| crystal | space group | system | functional | result |
|---|---|---|---|---|
| 4H-SiC | - | Ga-H pair (Ga_Si–H_i), polytype 4H, defect charge 0, local symmetry C1 | HSE06 at r2SCAN's lattice | H–C bond length at the defect 1.100 Å |
| C | Fd-3m | Be-H pair (Be_C–H_i), charge state -1, Cs symmetry | PBEsol at r2SCAN's lattice | H–C bond length at the defect 1.208 Å; Be–H bond length at the defect 1.221 Å |